First-principles data

PW6B95-D3(BJ)//ωB97X-D3(BJ) predicts that the gas-phase protolysis Al(C2H5)(CH3O)2 + CH3OH → Al(CH3O)3 + C2H6 has a ΔH_rxn at 298 K of -137.7 kJ/mol.
DFT-r2SCAN gives Mg on Hf's site in HfN [Fm-3m] a q_Bader(Mg) of 1.73 e, a Mg magnetic moment of 0 μB, an Ω_rel of -2.2 Å3 and a d_min(Mg-N) of 2.24 Å.
DFT-r2SCAN gives an O atom (bonded to 1 Ga and 2 Zn at 1.83 to 1.93 Å) in amorphous gallium-zinc oxide (1:2 Ga:Zn) (pristine, quenched model 3) (remark: such values missed their lab check; a learned potential made the glass) a ¹⁷O QCC (C_Q) of 4.54 MHz and an EFG asymmetry parameter η of 0.64.
DFT-r2SCAN gives Li-doped ZnTe (F-43m, 5.6×10²⁰ cm⁻³, 3.12% of Zn sites substituted) (neutral dopants in a periodic supercell, undoped r2SCAN+rVV10 lattice parameters) (remark: not checked against measurements) a mean Δa/a_0 (free cell) of -0.022 %, a doping-induced linear strain coefficient β (ε = βN) of -0.40 Å3 and a calculated energy gap change attributable purely to doping-induced lattice strain of 0.003 eV.
PBEsol ΔSCF on r2SCAN+rVV10 geometries predicts that a C atom (bonded to H and 2 C; one of 4 alike) of intact adsorbed benzotriazole on clean anatase TiO2(101) (adsorption density 0.86 nm⁻²) (remark: not checked against measurements) has a core-level C 1s binding-energy shift (relative to C bonded to H and 2 C in gaseous benzotriazole, a mean over 4 such atoms) of -0.23 eV.
r2SCAN on r2SCAN+rVV10 geometries gives a (0001) slab in vacuum with 6 cation layers cleaved from bulk wurtzite ZnO (space group P6_3mc) (2×2 supercell, 1 F⁻ adsorbed on the positive surface and as many H⁺ on the negative surface per 36 Å² cell) (remark: not checked against measurements; unsure, as the film's gap is nearly or fully closed in r2SCAN+rVV10; includes the effect of the field from its faces' net charge; the bare film is only metastable) an energy of reaction of the pristine film with HF, per charge pair formed on its faces (negative if exothermic) of -4.030 eV.
DFT-HSE06 gives the Y–vacancy complex (Y(Hf)–V(O)) in monoclinic hafnium oxide [P21/c, #14] (global-minimum configuration found for each charge state) (remark: not checked against measurements) an Ω_rel for q = -1 with E_F at the valence-band maximum of 4.3 Å3, an Ω_rel for q = -1 with E_F at the conduction-band minimum of 4.2 Å3, a ∂E^f/∂ε_biax, (001) plane, tensile ε > 0, q = -1, E_F = VBM of -108 meV/% and a ∂E_form/∂ε for [100] uniaxial loading with free lateral relaxation, tensile strain positive, charge -1, Fermi energy at the VBM of -56 meV/%.
PW6B95-D3(BJ)//ωB97X-D3(BJ) gives the gas-phase ligand-exchange reaction SiBr2(CH3)2 + Al(CH3)3 → SiBr(CH3)3 + Al(CH3)2Br (remark: not checked against measurements) a ΔH_rxn at 298 K of -79.3 kJ/mol.
RPBE predicts that As diffusion along the Σ5 (310)[001] symmetric tilt grain boundary in fcc Rh (remark: the same calculation in r2SCAN missed its lab check) has a ΔE_sub of As relative to the most stable As state there of 0.00 eV, an energy of substitutional As paired with an Rh-site vacancy, relative to the lowest-energy As state there of 0.87 eV and an energy difference between the As interstitial or interstitialcy and the most stable state of As there of 0.28 eV.
LAK on r2SCAN geometries gives an In atom (bonded to 5 O; 2.55 Å from the defect) at interstitial H (charge +1; as a hydroxyl; nearest metals Zn at 2.5 Å, In at 2.6 Å, In at 2.6 Å, Zn at 2.7 Å and In at 2.8 Å) in amorphous In-Zn oxide (In:Zn = 2:1) (remark: such values missed their lab check, which had only other elements; a learned potential made the glass) a ¹¹⁵In nuclear quadrupole coupling constant (C_Q) of -143 MHz.
HSE06 on r2SCAN geometries predicts that an O atom (bonded to 1 Ga and 2 Zn; 2.83 Å from the defect) at an O vacancy holding one H (charge +1; as H on metal; the missing O was bonded to 3 Ga; nearest metals Ga at 1.8 Å, Ga at 1.8 Å, Ga at 3.3 Å, Ga at 3.4 Å and Ga at 3.4 Å) in amorphous multicomponent oxide with In, Ga and Zn cations in a mole ratio of 1:3:2 (remark: such values missed their lab check; a learned potential made the glass) has a ¹⁷O QCC (C_Q) of 3.38 MHz.
r2SCAN on r2SCAN+rVV10 geometries predicts that the reaction Si-C + CH3OH → Si-OCH3 + H-C of one molecule with one Si-C bond in amorphous Si42C10O64 cell representing H-free SiOC with 9 at.% C (for one 1.97 Å bond taken because it yields a low product, the attacked Si being bonded to 3 O and 1 C and the leaving C to 4 Si, with angles of 100°, 110° and 111° to that bond) (remark: barely checked against measurements; the glass is a bond-switching model; other bonds change too; probably about 0.2 eV too low, to judge by coupled cluster on molecules; the highest of 3 saddles; the H passes by way of another atom; a higher saddle may lie on the way) has a ΔE‡ (relative to the separated gas molecule and glass) of 1.33 eV and a reaction barrier measured from the molecule's most stable state beside the bond of 1.64 eV.
DFT-r2SCAN predicts that Sn-site Ni in tetragonal rutile tin dioxide (M_tot = 0 μ_B at q = 0, M_tot = 1 μ_B at q = -1, metastable state at q = -1) (remark: such energies were too low in their lab check) has a vertical photoionization energy for electron emission from charge state -1 of 1.44 eV and an E_em for hole capture at q = -1 (vertical, if radiative) of 0.34 eV.
r2SCAN+rVV10 predicts that a slab model of the antipolar orthorhombic Pbca Hf0.5Zr0.5O2 (001) surface (free-standing, 6 cation layers) (10.0 × 5.2 × 5.1 Å cell setting, Hf/Zr ordered in alternate layers, substitutional NH on 2 O site(s) per 53 Å² of each surface) (remark: not checked against measurements; sensitive to the arrangement of H) has an abs(E_vac(top face) − E_vac(bottom face)) of 0.00 eV.
DD-PBE0 on HSE06 geometries gives the F–Si complex (F(O)–Si(Hf)) in HfSiO4 (hafnium silicate) [I41/amd, #141] (charge 0, spin 1/2, about C1 symmetry, nucleus: Si with 3 O at 1.70 to 1.75 Å, part of the defect and with the most spin) (remark: the isotropic part lacks core polarization) a ²⁹Si a_iso of -2380 MHz and a ²⁹Si anisotropic hyperfine parameter b (with A∥ = a + 2b) of -54.7 MHz.
HSE06 on r2SCAN geometries gives an In atom (bonded to 6 O; 3.64 Å from the defect) at an O vacancy (charge +2; the missing O was bonded to 1 In, 1 Ga and 1 Zn; nearest metals Ga at 1.8 Å, Zn at 2.1 Å, In at 2.4 Å, Zn at 3.3 Å and In at 3.4 Å) in amorphous multicomponent oxide with In, Ga and Zn cations in a mole ratio of 5:1:3 (remark: such values missed their lab check, which had only other elements; a learned potential made the glass) a ¹¹⁵In nuclear quadrupole coupling constant (C_Q) of -210 MHz.
r2SCAN on HSE06 geometries gives the Sc–H complex (Sc(Zr)–H(i)) in m-zirconia (charge -1, spin 1/2, about C1 symmetry, nucleus: Zr with 7 O at 2.13 to 2.26 Å, with the most spin) (remark: hardly checked against measurements for such a metal; this charge is never the stable one; the orbital term is left out, and may be large; the isotropic part lacks core polarization; in a test radical the isotropic part was over 25% off the all-electron value) a ⁹¹Zr dipolar hyperfine term T (A∥ = a_iso + 2T) of -8.61 MHz.
rev-vdW-DF2 predicts that an ordered monolayer of the phosphonic acid C11H26NO3P (R-PO(OH)2 → RPO3H* + ½ H2, R = 11-aminoundecyl) on clean Cu(100) single-crystal surface (5.26 molecules per square nanometre, with 2 in the computational cell) (remark: this kind of calculation missed its lab check; a proton has passed between the heads, so the equation gives their average form) has a monolayer thickness d between the uppermost atoms of the uncoated substrate and of the molecules, neglecting H of 17.0 Å.
rev-vdW-DF2 gives the reaction Pt(MeCp)(CH3)3(g) + 3/8 CH3OH(g) → Pt(s) + cyclo[C(CH2)CHCHCHCH](g) + 3/2 C2H2(g) + 3/8 CO(g) + 17/4 H2(g) (remark: this method missed its lab check, putting depositions too far uphill) an electronic energy of reaction of 5.40 eV, a Gibbs reaction energy at 200 °C, all gases at 1 bar each of 0.90 eV, a Gibbs reaction energy at 300 °C, all gases at 1 bar each of 0.17 eV and a Gibbs reaction energy at 400 °C, all gases at 1 bar each of -0.58 eV.
r2SCAN+rVV10 gives the etch step (*Si)2CF2 → the surface without it + CF2(g) (CF2 leaving; once the site has reacted with 1 F2; C in place of the reacting Si atom) on fluorine-passivated Si(100)-2×1 surface with one fluorine atom on each dimer atom (1.18 nm² slab model) a dipole moment change Δμ_z per cell (z pointing out of the surface, after minus before the step, any volatile product removed) of 0.09 e Å.
DFT-r2SCAN gives V_O near the a-Hf0.5Zr0.5O2/a-SiO2 interface (0.3 Å into the amorphous Hf0.5Zr0.5O2 from interface 1, total charge 0, reaction: the O vacancy + H2 → 2 H on its cations) (remark: one path at one site in one model; the H2 is bound to the site; the reactants have a lower arrangement; not checked against measurements) a forward barrier height of 0.10 eV and an energy of reaction (final minus initial state) of -1.14 eV.
DFT-r2SCAN gives an O atom (bonded to 2 Ga at 1.83 to 1.88 Å) in amorphous multicomponent oxide with In, Ga and Zn cations in a mole ratio of 1:4:1 (pristine, quenched model 7) (remark: such values missed their lab check; a learned potential made the glass) a ¹⁷O QCC (C_Q) of 6.34 MHz and an EFG asymmetry parameter η of 0.67.
HSE06-D3(BJ)//r2SCAN+rVV10 predicts that the etch step (*O)3Si(OH) + HF(g) + HF(g) → (*O)2SiF(OH) + *OH + HF(g) (HF breaking the Si-O back bond, with a second HF as the proton's relay) on amorphous SiO2 with 2.1 OSiMe3 and 2.1 OH per nm² (at the Si that starts bonded to O at 1.60, O at 1.61, O at 1.62 and O at 1.65 Å, whose 1.60 Å bond breaks, 1.45 nm² cell) (remark: not checked against measurements; a better way to the gas may need less; one patch of a glass that a learned potential made; one site of one small amorphous model) has an energy required to desorb the volatile reaction product of 0.40 eV.
DD-PBE0 on HSE06 geometries predicts that Mg on Ga's site next to interstitial H in zinc-blende GaP [F-43m] (charge -1, spin 1/2, about Cs symmetry, nucleus: Ga with 4 P at 2.35 to 2.36 Å, 3.87 Å from the atom with the most spin) (remark: this charge is never the stable one) has a net unpaired spin inside the atomic Voronoi polyhedron of 0.026 electrons.
r2SCAN+rVV10 gives a free-standing (010) film of 6 cation layers cut from polar orthorhombic (Pca21) ZrO2 (polar axis c, 2×1 cell, bare, doped with 2 Al for Zr and 1 O vacancy per 54 Å² cell, dopants in the second cation layer) (remark: not checked against measurements) a mean change on doping in the bond vectors of cation layer 1, counted from the face near the dopants of 0.34 Å, a mean change on doping in the bond vectors of cation layer 2, counted from the face near the dopants of 0.49 Å, a mean change on doping in the bond vectors of cation layer 3, counted from the face near the dopants of 0.14 Å, a mean change on doping in the bond vectors of cation layer 4, counted from the face near the dopants of 0.04 Å, a mean change on doping in the bond vectors of cation layer 5, counted from the face near the dopants of 0.01 Å and a mean change on doping in the bond vectors of cation layer 6, counted from the face near the dopants of 0.01 Å.
rev-vdW-DF2 predicts that Ir(EtCp)(cod) adsorbed on Ir(211) precovered with 7.7 NH per nm² (1.82 nm² cell, cod: 1,5-cyclooctadiene) (remark: an adsorbed state may be short-lived) has a longest carbon-carbon bond length in the adsorbate of 1.54 Å and a max. Ir-C bond length (adsorbate) of 2.30 Å.
PBEsol on r2SCAN+rVV10 geometries predicts that an MFM capacitor at V = 0 (film: Pca21 Hf0.5Zr0.5O2 (001), both electrodes: Mo (110)) (8 cation planes thick, ordered alloy, bcc Mo strained to fit the film, abrupt single-domain model, polarization counted from cubic fluorite, with Zr in place of all the outermost cations at its top interface, polarized toward the top interface) (remark: not checked against measurements) has a ΔΦ_Bn (top interface, vs. stoichiometric interface) of 0.65 eV.
rev-vdW-DF2 gives HCN adsorbed on Al/Cu-terminated η2-CuAl(001) (axes b < c < a) (remark: this method missed its lab check on binding energies) a harmonic-oscillator adsorption free energy at 10 Pa, 200 °C of -0.19 eV, a harmonic-oscillator adsorption free energy at 10 Pa, 300 °C of 0.06 eV and a harmonic-oscillator adsorption free energy at 10 Pa, 400 °C of 0.30 eV.
ωB97M-V/SMD//B3LYP-D4 gives NH2O⁻-induced Si–Si bond breaking in SiH(OSiH3)2–SiH3 in water (cluster model for native silicon oxide) (microsolvated by 3 extra waters, 1 mol/L etchant, associative route) (remark: this method missed its lab check) a gas-phase electronic energy term in the Gibbs free energy barrier ΔG‡ at 25 °C of 64.7 kJ/mol, a solvation contribution to the Gibbs free energy of activation (implicit solvent, 25 °C) of -8.3 kJ/mol, a zero-point energy contribution to the Gibbs free energy of activation at 25 °C of -20.5 kJ/mol, a ΔH‡_thermal (25 °C, excl. ZPE) of 1.0 kJ/mol and an entropic component of the activation free energy (−TΔS, 25 °C) of -3.7 kJ/mol.
DFT-r2SCAN gives an H atom (neighbours Ga at 1.61 Å (which has 3 O), In at 2.42 Å (5 O); nearest O at 2.61 and 2.77 Å) at an O vacancy holding one H (charge +1; as H on metal; the missing O was bonded to 2 In, 1 Ga and 1 Zn; nearest metals Ga at 2.1 Å, In at 2.2 Å, Zn at 2.3 Å, In at 2.9 Å and Ga at 3.5 Å) in amorphous multicomponent oxide with In, Ga and Zn cations in a mole ratio of 2:3:1 (remark: such values missed their lab check, which had only other elements; a learned potential made the glass) a quadrupolar coupling C_Q(²H) of 0.062 MHz and an EFG asymmetry parameter η of 0.17.
rev-vdW-DF2 predicts that an ordered monolayer of the carboxylic acid C7HF5O2 (R-COOH → RCOO* + H*, R = pentafluorophenyl, H* on a surface anion) on bare α-Al2O3(0001) (2.04 molecules per nm², 2 per cell) (remark: this kind of calculation missed its lab check; a surface atom has sunk, which raises the work function, and another form may be as low) has a monolayer thickness d between the uppermost atoms of the uncoated substrate and of the molecules, neglecting H of 5.2 Å.
r2SCAN+rVV10 predicts that the etch step (*NH)(*O)Si(OH)2 + H2O(g) → (*NH)Si(OH)3 + *OH (H2O breaking the Si-O back bond, with a neighbouring group of the surface as the proton's relay; once the site has reacted with 1 H2O) on a-Si2N2O slab carrying 1.7 NH2, 3.4 OH and 3.4 NH per nm² of surface (reaction site: Si, initial bonds to O: 1.62, 1.63 and 1.66 Å, to N: 1.71 Å, bond broken: 1.66 Å, cell area: 1.18 nm²) (remark: its edge-sharing tetrahedra may be unusually reactive; one patch of a glass that a learned potential made; one site of one small amorphous model; the surface is metastable, as it has a lower form) has a new Si-O bond length in the product of 1.64 Å, a new N-H bond length in the product of 1.01 Å and a new O-H bond length in the product of 0.99 Å.